When SnMgGe2N4 (Cm) is calculated with PBEsol, the mean atomic volume is 13 Å³ per atom.
We ran LDA on SnIn3Ag3Sb (#6) (+2.4% biaxial strain in the (010) plane) and found that its mean atomic volume is 23 Å³ per atom.